Simulation summary

Calculations on U3P3S in P21/m with r2SCAN meta-GGA (remark: the crystal is unstable) yield an energy given off in reacting with ice of 3.09 eV per molecule.